Simulation summary

When Ti3NbAl2 [P-3m1] is calculated with PBE, the volume is 16.7 Å³ per atom.
We ran r2SCAN on CuMnGaS3 [Cm] and found that its density is 4.03 g/cm³, its energy above competing phases is 22 meV/atom and its cohesive energy is 3.96 eV/atom.
We ran r2SCAN on Gd2CuAuGe2 [Pmc21, #26] and found that its density is 9.75 g/cm³, its energy above competing phases is 5 meV/atom, its cohesive energy is 4.65 eV/atom and its states at Fermi level is 0.12 per eV per atom.
When Ti5Te4 [I4/m, #87] is calculated with PBE, the density is 6.38 g/cm³, the energy above competing phases is -74 meV/atom, the cohesive energy is 4.70 eV/atom and the states at Fermi level is 0.75 per eV per atom.